Simulation summary

compound, case, method, remark, impurity-induced excess boundary resistance (resistance × area) [fΩ m²], area-specific resistance [fΩ m²], average probability of electron reflection [%], "area-normalised Landauer conductance, G/A [×10¹⁵ S/m²]"
B in the core of the Σ5 (001) CSL twist boundary in bcc W, "interstitial, 1.0 solute atoms per nm²", LAK + Landauer transport, the same calculation in r2SCAN missed its lab check on pure metals' clean boundaries; may not be converged, -0.25, 2.05, 61.5, 0.3005